{"formula": "diamond-cubic Ge", "sg": "Fd-3m", "case": "P on Ge's site next to a vacancy of Ge, at the measured lattice, charge 0, spin 1/2, about Cs symmetry, nucleus: Ge with 3 Ge at 2.47 to 2.56 Å, 3.51 Å from the atom with the most spin, mean of 2 alike", "xc": "r²SCAN on HSE06 geometries", "remark": "probably depends on the cell's size; sensitive to the k-mesh; the isotropic part lacks core polarization", "isotropic ⁷³Ge hyperfine constant [MHz]": -31.5, "⁷³Ge anisotropic hf coupling A_aniso (A∥ = A_iso + 2A_aniso) [MHz]": -1.60}